glassy Ni5W3B2 by r²SCAN (remark: a learned potential made the glass) → Kubo–Greenwood ρ_dc at 300 K 157 μΩ·cm
Al3NO3 glass, aluminum vacancy (VAl), average over sites by r²SCAN (remark: the same calculation in HSE06 failed its lab check in oxides; a learned potential made the glass) → (2−/−) charge transition level above the VBM 1.27 eV, (3−/2−) charge transition level above the VBM 1.81 eV, (3−/−) charge transition level above the VBM 1.54 eV